Simulation summary

| Compound | Case | Theory | Remark | Result |
|---|---|---|---|---|
| GaAs (space group F-43m) doped with 6.9×10²⁰ cm⁻³ Mn occupying 3.12% of the Ga sublattice | periodic dopant array, charge state q = 0, cell fixed to the undoped r2SCAN lattice, local symmetry -43m, no SOC | TASK on r2SCAN geometries | not checked against measurements | magnetic moment per impurity atom 4.05 Bohr magnetons; local magnetic moment of Mn 4.27 Bohr magnetons; magnetic moment μNN on the neighbors of Mn -0.26 Bohr magnetons |
| ZnTe (F-43m) with Ga on 3.12% of the Zn sites (5.6×10²⁰ cm⁻³) | periodic array of neutral dopants, at the undoped r2SCAN+rVV10 lattice, no spin-orbit coupling | LAK on r2SCAN geometries | not checked against measurements | magnetic moment per impurity atom 0.99 Bohr magnetons; local magnetic moment of Ga 0.27 Bohr magnetons; magnetic moment μNN on the neighbors of Ga 0.39 Bohr magnetons |
| HfS2 (P-3m1) with P on 5.56% of the S sites (1.7×10²¹ cm⁻³) | bulk layered material, ordered neutral dopants, lattice constants fixed at pristine r2SCAN+rVV10 values, SOC neglected | r2SCAN on r2SCAN+rVV10 geometries | not checked against measurements; its carriers are neither clearly free nor bound | magnetic moment per impurity atom 0.25 Bohr magnetons; local magnetic moment of P 0.07 Bohr magnetons; magnetic moment μNN on the neighbors of P 0.01 Bohr magnetons |
| 3C-SiC (F-43m) containing 1.5×10²¹ cm⁻³ of substitutional Cd_Si (3.12% of the Si sublattice) | neutral dopants in a periodic supercell, undoped r2SCAN lattice parameters, without SOC | r2SCAN | not checked against measurements | magnetic moment per impurity atom 2 Bohr magnetons; local magnetic moment of Cd 0.19 Bohr magnetons; magnetic moment μNN on the neighbors of Cd 0.67 Bohr magnetons |
| cubic BN (F-43m) with Ge on 3.12% of the N sites (2.7×10²¹ cm⁻³) | periodic array of neutral dopants, at the undoped r2SCAN lattice, site symmetry 3m, no spin-orbit coupling | r2SCAN | not checked against measurements; another form is close in energy, and other methods may prefer it | magnetic moment per impurity atom 1 Bohr magnetons; local magnetic moment of Ge 0.29 Bohr magnetons; magnetic moment μNN on the neighbors of Ge 0.28 Bohr magnetons |
| heavily tin-doped AlN (P63mc, 6.25% of the aluminum replaced, 3.0×10²¹ dopant atoms/cm³) | neutral dopants in a periodic supercell, undoped r2SCAN lattice parameters, without SOC | r2SCAN | not checked against measurements; its carriers are neither clearly free nor bound | magnetic moment per impurity atom 0.94 Bohr magnetons; local magnetic moment of Sn 0.18 Bohr magnetons; magnetic moment μNN on the neighbors of Sn 0.45 Bohr magnetons |
| In2O3 (Ia-3) at a substitutional Pb doping level of 1.9×10²¹/cm³ (6.25% of In positions) | r2SCAN cell dimensions of the dopant-free crystal, periodic neutral dopants on 6-coordinate sites with O ligands, local point group 2, spin-orbit effects excluded | TASK on r2SCAN geometries | not checked against measurements; another form is close in energy, and other methods may prefer it; its carriers are neither clearly free nor bound | magnetic moment per impurity atom 0.78 Bohr magnetons; local magnetic moment of Pb 0.27 Bohr magnetons; magnetic moment μNN on the neighbors of Pb 0.46 Bohr magnetons |
| Ga-doped diamond (Fd-3m) with [Ga] = 1.4×10²¹ cm⁻³ (0.781 at.% on C sites) | neutral dopants in a periodic supercell, undoped r2SCAN lattice parameters, without SOC | r2SCAN | not checked against measurements; its carriers are neither clearly free nor bound | magnetic moment per impurity atom 0.61 Bohr magnetons; local magnetic moment of Ga 0.09 Bohr magnetons; magnetic moment μNN on the neighbors of Ga 0.18 Bohr magnetons |
| AlSb (space group F-43m) doped with 5.4×10²⁰ cm⁻³ Sn occupying 3.12% of the Al sublattice | neutral dopants in a periodic supercell, lattice constants fixed at the undoped r2SCAN+rVV10 values, without SOC | LAK on r2SCAN geometries | not checked against measurements; its carriers are neither clearly free nor bound | magnetic moment per impurity atom 0.77 Bohr magnetons; local magnetic moment of Sn 0.08 Bohr magnetons; magnetic moment μNN on the neighbors of Sn 0.28 Bohr magnetons |
| Si3Ge (P-4m2) with Mg on 6.25% of the Ge sites (7.5×10²⁰ cm⁻³) | ordered alloy, periodic array of neutral dopants, at the undoped r2SCAN lattice, site symmetry -42m | r2SCAN | not checked against measurements; the moment in the relaxation may come from a coarse k-mesh | magnetic moment per impurity atom 0.67 Bohr magnetons |
| heavily titanium-doped GaN (P63mc, 6.25% of the gallium replaced, 2.7×10²¹ dopant atoms/cm³) | periodic neutral doping, host r2SCAN lattice, single mirror plane at the site, without spin-orbit coupling | r2SCAN | not checked against measurements; another form is close in energy, and other methods may prefer it; dopant states pin the Fermi level, so the carrier count is an estimate | magnetic moment per impurity atom 0.86 Bohr magnetons; local magnetic moment of Ti 0.71 Bohr magnetons; magnetic moment μNN on the neighbors of Ti -0.04 Bohr magnetons |
| γ-InSe (R3m) with Sn on 6.25% of the In sites (1.1×10²¹ cm⁻³) | bulk layered crystal, periodic array of neutral dopants, site beside 3 Se and 1 In (in its layer's upper half, along z), at the undoped r2SCAN+rVV10 lattice, site symmetry 3m, no spin-orbit coupling | HSE06 on r2SCAN+rVV10 geometries | not checked against measurements; another form is close in energy, and other methods may prefer it; unreliable, as the coarse k-mesh may polarize the carriers falsely; its carriers are neither clearly free nor bound | magnetic moment per impurity atom 0.69 Bohr magnetons; local magnetic moment of Sn 0.12 Bohr magnetons; magnetic moment μNN on the neighbors of Sn 0.28 Bohr magnetons |